* [Ti(NO2)(OH)3(H2O)] dissolved in water, distorted octahedral, singlet, ligand bound by 2 O; ligand, in any protonation state: nitrite: ωB97M-V/SMD//B3LYP-D4 with no outer waters IAO-derived charge on the titanium atom 1.46 e, total IAO charge on coordinated NO2 -0.60 e, average net charge per OH⁻ ligand from IAO population analysis -0.34 e, IAO charge on the water ligand 0.17 e, net atomic charge of the most positive H from IAO population analysis 0.440 e
* amorphous InGaZnO4 (cooled at 270 K/ps), H atom (neighbours Ga at 1.64 Å (which has 3 O), Zn at 1.77 Å (3 O); nearest O at 2.69 and 2.74 Å) at an O vacancy holding two H (charge +2; as one H on metal and a hydroxyl; the missing O was bonded to 2 Ga and 1 Zn; nearest metals Ga at 1.8 Å, Zn at 1.9 Å, Ga at 2.4 Å, In at 2.8 Å and Zn at 3.6 Å): r2SCAN (remark: such values missed their lab check, which had only other elements; a learned potential made the glass; includes a lasting rearrangement of the glass) ²H quadrupole coupling constant C_Q 0.072 MHz, ηQ 0.32
* Au5 Rb1 (P6/mmm), r2SCAN structure: r2SCAN + Boltzmann transport with a constant mean free path (remark: this method missed its lab check) apparent carrier conc. n_Hall at 295 K (from magnitude of avg. RH) 3.65 ×10²² cm⁻³, μH(295 K) per nm of mean free path 0.895 cm²/Vs
* 4H-SiC, As_{Si}-F_{C}, in its lowest form at each charge: HSE06 (remark: it may have changed its form; not checked against measurements) thermodynamic transition level ε(+1/0) relative to the valence band maximum under -2% biaxial strain in the (001) plane 1.992 eV, thermodynamic transition level ε(+1/0) relative to the valence band maximum under +2% biaxial strain in the (001) plane 2.216 eV
* ZrSi2 (Cmcm), randomly placed interstitial O atoms, 2.9 per 100 lattice sites: PBEsol Fermi-level DOS per atom 0.25 states/(eV atom)
* Ru (P63/mmc), freestanding 0.41 nm (11-20) film, 3 atomic layers: r2SCAN (remark: this method missed its lab check on elements' work functions; magnetic here, unlike the bulk, perhaps spuriously) work function 4.50 eV
* the reaction Mo(CH2CHCH2)* + H* → Mo* + CH3CHCH2* on Mo(110): r2SCAN+rVV10//rev-vdW-DF2 (remark: the same calculation in rev-vdW-DF2 missed its lab check) ΔE‡ from the separately adsorbed reactants 1.31 eV
* HfO2 (P42/nmc), S on O's site: DD-RSH-CAM (remark: this charge state isn't settled) shortest S–O bond length, q = +4 1.57 Å, displacement of S from the lattice site in charge state +4 1.20 Å, shortest S–O bond length, q = +2 1.64 Å, displacement of S from the lattice site in charge state +2 0.12 Å, shortest S–Hf bond length, q = 0 2.41 Å, displacement of S from the lattice site in charge state 0 0.27 Å
* a-In2O3, In atom (bonded to 5 O; to 6 O without the defect; 3.97 Å from the defect) at interstitial H (charge -1; as H on metal; nearest metals In at 1.9 Å, In at 2.0 Å, In at 2.8 Å, In at 2.8 Å and In at 3.1 Å): HSE06 on r2SCAN geometries (remark: such values missed their lab check, which had only other elements; a learned potential made the glass; usually not the lowest form at this charge; includes a lasting rearrangement of the glass) quadrupole coupling constant C_Q of ¹¹⁵In -239 MHz
* the gas-phase reaction PCl4 → PCl3 + Cl: PBE0-D3(BJ) P-Cl bond length to the leaving ligand in the reactant 2.145 Å, overall Wiberg-Mayer bond order between the leaving ligand and the rest of the complex 0.75, relaxed force constant of the bond that breaks 122 N/m, net Bader charge on the leaving group in the reactant -0.42 e, unrelaxed electronic dissociation energy 124 kJ mol⁻¹
* gaseous Ta(OEt)2⁻, triplet, anion of: diethoxotantalum: B2GP-PLYP-D3(BJ)//ωB97X-D3(BJ) (remark: the singlet is spin-contaminated, so the true gap is probably about twice this; a ground state's spin is unsure; spin-contaminated) triplet-to-singlet electronic energy change 0.19 eV
* reaction cyclo[C(CH2CH3)CH2CH2CHCH]* → EtCpH* + H* on Ni-terminated δ-Ni2Si(100) (axes b < a < c), EtCpH: 1-ethylcyclopentadiene: rev-vdW-DF2 carbon-hydrogen distance in the activated complex (bond being broken) 1.49 Å, imaginary frequency of the transition state (magnitude, rigid slab) 663 1/cm, net Bader charge of the adsorbate at the transition state -0.22 e, zero-point energy contribution to the forward activation barrier -0.13 eV
* an isolated pair of neutral He and Ru atoms, lowest electronic state found: scalar-relativistic r2SCAN energy of the highest occupied orbital at an internuclear distance of 0.3 Å -4.78 eV, energy of the highest occupied orbital at an internuclear distance of 0.35 Å -4.75 eV, energy of the highest occupied orbital at an internuclear distance of 0.4 Å -4.42 eV, energy of the highest occupied orbital at an internuclear distance of 0.45 Å -4.19 eV, energy of the highest occupied orbital at an internuclear distance of 0.5 Å -4.03 eV, energy of the highest occupied orbital at an internuclear distance of 0.6 Å -3.83 eV
* Cl-terminated Ge(001)-(2×1) except at the reaction site, reaction H* + H* → H2(g) (recombinative desorption) at the two atoms of one dimer (Ge-H and Ge-H), 2.56 nm² cell: transition-state theory on HSE06-D3(BJ)//r2SCAN+rVV10 (remark: r2SCAN+rVV10 missed its lab check on barriers) log10 of k in 1/s for the activated step at a temperature of 300 °C -4.9, log10 of k in 1/s for the activated step at a temperature of 400 °C -2.1, log10 of k in 1/s for the activated step at a temperature of 500 °C -0.1
* Y in place of Hf paired with a vacancy of O at the 180° domain wall on (110) in polar orthorhombic (Pca21) HfO2, with the tetragonal pattern reversed and the polar layers in register, charge +1, defect at (0, 0, 0) and (0.25, -0.25, 0.25) of the non-polar parent's cell, 3-fold O site, one defect per 73 Å² of wall: r2SCAN+rVV10 shortest Y bond length at the most stable site at the domain wall 2.13 Å, net atomic charge of Y from Bader analysis, most stable site at the DW 2.24 e, shortest bond distance around Y in the more stable domain 2.12 Å, Bader charge on Y in the energetically favoured domain 2.22 e
* Se1 Zn1, Cl_{Se}: DD-RSH-CAM + a hydrogenic model with r2SCAN's band mass (remark: this method missed its lab check) (0/+) level relative to the valence band maximum 3.06 eV, donor ionization energy (0/+) 0.02 eV [lab value: Se1 Zn1 (F-43m): defect level below the conduction band = 26.9 meV (for Cl, donor, Se site), defect level below the conduction band = 26.9 meV, or 0.0269 eV (for Cl, donor)]
* isolated Al atom on defective free-standing ML 1T-HfSe2 (one V_Se, upper Se sublayer), where it lands from above: r2SCAN+rVV10 electrons lost by Al according to Bader charge analysis 0.58 e, Hirshfeld magnetic moment of Al 0.49 Bohr magnetons, total magnetic moment 1 Bohr magnetons, shortest Al-Se distance 2.58 Å, shortest Al-Hf distance 3.01 Å
* bare TiN(100), reaction RuCp2 → C10H9Ru* + H* (by C-H scission, with the H going to the surface's N; RuCp2 = bis(cyclopentadienyl)ruthenium) at a full inhibitor layer of pyridine (bound by pyridine → C5H4N* + ½ H2; 4.5 per nm²), less one molecule per cell,, 1.78 nm² cell: r2SCAN+rVV10 (remark: not checked against measurements; other bonds change too; the inhibitors move aside, over an unknown barrier) energy of the adsorbed products relative to the separated reactants 1.27 eV
* [WO(O2)2(OH)2]²⁻(aq) + H2O2(aq) ⇌ [WO(O2)3]²⁻(aq) + 2 H2O, ligand, in any protonation state: peroxide: ωB97M-V/C-PCM//B3LYP-D4 with no outer waters (remark: not checked against measurements, and ωB97M-V/SMD's mean absolute error on binding constants is 8.1 log units) decimal logarithm of the equilibrium constant K at 25 °C 5.2
* regular Hf-O bond near the a-HfO2/a-SiO2 interface, 2.1 Å into the amorphous HfO2 from interface 1, total charge 0, reaction: among the atoms of Hf-O + NH3, a step that breaks Hf-O, Hf-O, Hf-O, Hf-O, Hf-O, Hf-O, Hf-O and N-H and forms Hf-O, Hf-N, Hf-O and O-H: r2SCAN+rVV10 (remark: one path at one site in one model; a more direct path may be much lower; an end point may not be fully relaxed; more than one step, with one saddle converged; not checked against measurements) forward activation energy 2.58 eV, Ea,rev 0.06 eV
* an O vacancy near the interface of orthorhombic Hf0.5Zr0.5O2(100) on amorphous SiO2, 5.9 Å into the orthorhombic Hf0.5Zr0.5O2 from interface 1, at a site bonded to 1 Hf + 2 Zr: TASK (remark: one site in one model; shallow levels aren't counted) stable charge state (EF at VBM of orthorhombic Hf0.5Zr0.5O2) 2 e, q_stable at EF = E_CBM of orthorhombic Hf0.5Zr0.5O2 -2 e
* a-InZnO (In:Zn = 2:1), Zn atom (bonded to 4 O; 3.80 Å from the defect) at an O vacancy holding one H (charge +1; as H on metal; the missing O was bonded to 3 In; nearest metals In at 2.0 Å, In at 2.1 Å, In at 2.8 Å, In at 3.3 Å and In at 3.7 Å): r2SCAN (remark: such values missed their lab check; a learned potential made the glass) C_Q (e²qQ/h) of ⁶⁷Zn 19.8 MHz, ηQ 0.83
* pristine Co(0001), reaction [C2H3O2]* + MoO2Cl2 → Cl* + [C2H3O2]MoO2Cl* at a full inhibitor layer of acetic acid (bound by AcOH → C2H3O2* + ½ H2; 6.8 per nm²), less one molecule per cell,, 1.47 nm² cell, gas at 10 Pa: transition-state theory on r2SCAN+rVV10 (remark: not checked against measurements; a lower path may exist; from a constrained structure, not a true saddle; the product can fall back, so it assumes a further step that takes 1 s; the top may be a constrained point on the way into the layer; with estimated vibrations) log10 of the net turnover frequency in s⁻¹ at 250 °C, neglecting competing reactions -3.3, log10 of the net turnover frequency in s⁻¹ at 400 °C, neglecting competing reactions -4.0, log10 of the net turnover frequency in s⁻¹ at 550 °C, neglecting competing reactions -5.7
* free-standing brookite TiO2 nanosheet with (100) faces and 2 cation layers, indexed on a 9.2 × 5.4 × 5.1 Å cell, bare: HSE06 on r2SCAN+rVV10 geometries (remark: not checked against measurements; the film left that phase as it relaxed, and what it became depends on the search; the k-mesh can miss a band edge) two-surface average ionization energy (IE) 9.44 eV, electron affinity E_vac − EC (avg. of both sides) 4.26 eV, calculated bandgap energy (counting any surface states) 5.18 eV